ordered Sc0.75In0.25N [C2/m, #12], +1.5% uniaxial strain parallel to [001]
functional: DFT (PBE)
calculated direct band gap: 0.950 eV

luzonite Ga3AlAs4 [P-43m], +1.2% biaxial strain in the (001) plane
functional: HSE06+D3(BJ)-ATM
calculated direct band gap: 1.450 eV
lab value: Ga0.75Al0.25As (alloy, F-43m): band gap 1.81 eV (film, 300 K, direct, reflectivity)